DFT results

HSE06 ΔSCF on r²SCAN geometries gives the nearest metal to an H on metal at an O vacancy holding two H (charge +2) in low-density a-InGaZnO<sub>4</sub> (ρ = 5.53 g/cm³) (remark: not checked against measurements; a learned potential made the glass; some sites include a lasting rearrangement of the glass) a 1σ of the Ga 2p CLS (N = 4 sites with Ga as that atom) of 0.28 eV. HSE06 ΔSCF on r²SCAN geometries predicts that a metal with a share of the trapped electrons at an O vacancy holding one H (charge -1; with two electrons trapped on metals) in amorphous indium gallium oxide with an atomic In:Ga ratio of 1:1 (remark: not checked against measurements; a learned potential made the glass; some sites may ionize in a larger cell; most sites are probably less stable than at charge +1) has a 1σ of the Ga 2p CLS (N = 4 sites with Ga as that atom) of 0.06 eV and a 1σ of the In 3d CLS (N = 13 sites with In as that atom) of 0.36 eV. LAK ΔSCF on r²SCAN geometries predicts that the nearest metal to an H on metal at an O vacancy holding one H (charge -1; with two electrons trapped on metals) in amorphous 2:1:1 indium-gallium-zinc oxide (remark: not checked against measurements; a learned potential made the glass; most sites may ionize in a larger cell; some sites aren't minima in HSE06; some sites include a lasting rearrangement of the glass; most sites are probably less stable than at charge +1) has a 1σ of the Ga 2p CLS (N = 6 sites with Ga as that atom) of 0.33 eV. LAK ΔSCF on r²SCAN geometries predicts that the nearest metal to an H on metal at an O vacancy holding one H (charge +1) in amorphous gallium zinc oxide with an atomic Ga:Zn ratio of 5:1 (remark: not checked against measurements; a learned potential made the glass; some sites include a lasting rearrangement of the glass) has a 1σ of the Ga 2p CLS (N = 6 sites with Ga as that atom) of 0.19 eV. r²SCAN ΔSCF predicts that a metal with a share of the trapped electrons at interstitial H (charge -1; with two electrons trapped on metals) in amorphous 4:2:3 indium-gallium-zinc oxide (remark: not checked against measurements; a learned potential made the glass; some sites include a lasting rearrangement of the glass; most sites are probably less stable than at charge +1) has a 1σ of the Ga 2p CLS (N = 4 sites with Ga as that atom) of 0.19 eV. LAK ΔSCF on r²SCAN geometries gives the metal atom (of those within 4 Å) whose 1s level changes most at an O vacancy (charge +2) in amorphous indium gallium oxide with an atomic In:Ga ratio of 3:1 (remark: not checked against measurements; a learned potential made the glass; some sites include a lasting rearrangement of the glass) a 1σ of the Ga 2p CLS (N = 4 sites with Ga as that atom) of 0.48 eV and a 1σ of the In 3d CLS (N = 12 sites with In as that atom) of 0.28 eV.